First-principles data

| Crystal | Case | Functional | Remark | Quadrupole coupling C_Q of ¹⁷O [MHz] |
|---|---|---|---|---|
| low-density a-InGaZnO4 (ρ = 5.53 g/cm³) | O atom (bonded to 2 In and 1 Zn at 1.86 to 2.06 Å), quenched structure 8, no defects | r²SCAN with semicore states | such values missed their lab check; a learned potential made the glass | 5.30 |